Task: estimate the MN15-L result for In3Sb2As [I4/mmm].
Answer: electronic density of states near the Fermi level (within about 0.2 eV) 0.563 states/eV per atom

Q: What does v2-sregTM give for NiAg4Al5 [#156] (under biaxial strain of -1% in the (0001) plane)?
A: The electronic density of states near the Fermi level (within about 0.2 eV) is 0.371 states/eV per atom.

Q: What does MGGAC give for TaMoCo5Pt [#123] (using the TaMoCo5Ni cell parameters)?
A: The electronic density of states near the Fermi level (within about 0.2 eV) is 0.356 states/eV per atom, the degree of spin polarisation around EF is -12.23 % and the max. atomic spin moment ms is 0.669 μ_B.

Q: What does BEEF-vdW give for CrFe2Co [#119] (remark: doubtful)?
A: The electronic density of states near the Fermi level (within about 0.2 eV) is 1.035 states/eV per atom, the average band velocity magnitude at EF is 2.605 10⁵ m/s, the degree of spin polarisation around EF is -55.34 % and the max. atomic spin moment ms is 2.234 μ_B.

Task: estimate the HSEsol result for ZnZr4In5 [#123] (using the MgZr4In5 cell parameters).
Answer: electronic density of states near the Fermi level (within about 0.2 eV) 0.456 states/eV per atom

Q: What does mBEEF give for Ni2CuSe6 [#12]?
A: The electronic density of states near the Fermi level (within about 0.2 eV) is 0.434 states/eV per atom.

Q: What does rVV10 give for PdNb2S6 [C2/m] (+2% uniaxial strain along [010], other dimensions held)?
A: The electronic density of states near the Fermi level (within about 0.2 eV) is 0.140 states/eV per atom, the E_strain is 3.820 meV/atom and the stress along the uniaxial loading direction (positive for tension) is 3.111 GPa.

Task: estimate the r2SCAN+D3(BJ) result for As2Se5 [C2/m].
Answer: electronic density of states near the Fermi level (within about 0.2 eV) 0.045 states/eV per atom

Q: What does HSE06 give for V3NbW2Ag2 [Pmm2] (at 3 GPa)?
A: The electronic density of states near the Fermi level (within about 0.2 eV) is 0.782 states/eV per atom.

Q: What does vdW-DF-cx give for V6Ni3Pt [#38]?
A: The electronic density of states near the Fermi level (within about 0.2 eV) is 0.986 states/eV per atom.

Q: What does LDA give for Ni3C2 [#127] (P = 6 GPa)?
A: The electronic density of states near the Fermi level (within about 0.2 eV) is 0.713 states/eV per atom.

Task: estimate the WC result for NiAgGa4 [#123].
Answer: electronic density of states near the Fermi level (within about 0.2 eV) 0.362 states/eV per atom

Q: What does OFR2 give for SnSe [#139]?
A: The electronic density of states near the Fermi level (within about 0.2 eV) is 0.071 states/eV per atom.

Q: What does HISS give for MnFe4Al3 [P4/mmm] (+2% uniaxial strain along [001], other dimensions held) (remark: doubtful: the cell isn't fully relaxed)?
A: The electronic density of states near the Fermi level (within about 0.2 eV) is 0.177 states/eV per atom, the degree of spin polarisation around EF is 27.38 %, the max. atomic spin moment ms is 4.022 μ_B, the E_strain is 104.5 meV/atom and the stress along the uniaxial loading direction (positive for tension) is -3.243 GPa.

Task: estimate the PBEsol result for MgSc2N [P63/mmc] (-3% biaxial strain in the (0001) plane).
Answer: electronic density of states near the Fermi level (within about 0.2 eV) 0.948 states/eV per atom, E_strain 23.72 meV/atom and ⟨σ∥⟩ (tension positive) -7.514 GPa

Task: estimate the OFR2 result for CoPt2Cu2 [P-3m1] (+2.4% uniaxial strain along [0001]).
Answer: electronic density of states near the Fermi level (within about 0.2 eV) 0.758 states/eV per atom, degree of spin polarisation around EF -52.74 % and max. atomic spin moment ms 1.924 μ_B

Q: What does r2SCAN give for Zr2InTe4 [#10]?
A: The electronic density of states near the Fermi level (within about 0.2 eV) is 0.424 states/eV per atom, the arithmetic mean of the Voigt and Reuss shear moduli is 16.92 GPa, the Young's modulus (Voigt–Reuss–Hill average) is 41.75 GPa, the Poisson's ratio (Hill) is 0.234, the longitudinal wave velocity of the polycrystalline aggregate is 2.943 km s⁻¹ and the transverse elastic wave velocity in the polycrystal is 1.735 km s⁻¹.

Task: estimate the r2SCAN result for ordered Sn0.6Ge0.1Si0.3 [#160] (under biaxial strain of -1.5% in the (0001) plane) (remark: doubtful: the k-mesh, or the interpolation on it, may be too coarse).
Answer: electronic density of states near the Fermi level (within about 0.2 eV) 0.120 states/eV per atom

Q: What does r2SCAN give for Cd2SnSSe2 [#164]?
A: The electronic density of states near the Fermi level (within about 0.2 eV) is 0.069 states/eV per atom.

Task: estimate the MS0 result for Pd4Ni [I4/mmm].
Answer: electronic density of states near the Fermi level (within about 0.2 eV) 0.939 states/eV per atom, degree of spin polarisation around EF -48.94 % and max. atomic spin moment ms 1.182 μ_B

Q: What does r2SCAN+SOC give for Ti5Mg3 [#65]?
A: The electronic density of states near the Fermi level (within about 0.2 eV) is 1.363 states/eV per atom.

Q: What does vdW-DF give for Ti3CrAl2C2 [#156] (remark: doubtful: the average over energy may be far from the value at the Fermi level itself, and can even change the other way)?
A: The electronic density of states near the Fermi level (within about 0.2 eV) is 0.454 states/eV per atom.

Q: What does LAK give for ordered Mo1.5W1.5Si [#155] (+2% (0001) biaxial strain, out-of-plane dimension fixed)?
A: The electronic density of states near the Fermi level (within about 0.2 eV) is 0.447 states/eV per atom.

Q: What does revTPSS give for Sr2AgPd3Al4 [P-4m2]?
A: The electronic density of states near the Fermi level (within about 0.2 eV) is 0.572 states/eV per atom.